Simulation summary

| Compound | Space group | Functional | Crystal density [g cm⁻³] | Density of states at the Fermi energy [per eV per atom] |
|---|---|---|---|---|
| Th2Sb3Se | P4mm | GGA-PBEsol | 9.19 | 0.24 |